First-principles data

## Zr diffusing along the (112̄1)[11̄00] STGB of hcp Ru
RPBE results
remark: the same calculation in r2SCAN missed its lab check
migration energy of the Zr–vacancy pair on Ru sites along [11̄00]: 1.81 eV
migration energy of the Zr–vacancy pair on Ru sites along [112̄6̄]: 1.83 eV